Simulation summary

## ALD surface step H2O* + F* → HF* + OH* on Rh(111) with 11.9 nm⁻² of preadsorbed F, supercell area of 1.01 nm²
rev-vdW-DF2 results
remark: not checked against measurements; an adsorbed state may be short-lived
surface reaction energy ΔE, each adsorbate in its own cell: -0.35 eV

## *HCOOH → *COOH + *H on Ir(111) predosed with chlorine to 7.8 atoms nm⁻², supercell area of 1.03 nm²
RPBE//rev-vdW-DF2 results
remark: not checked against measurements; the layer rearranges into a higher form than its reference, and a lower one may exist; the search may have missed a lower arrangement of the layer
surface reaction energy ΔE, each adsorbate in its own cell: 0.58 eV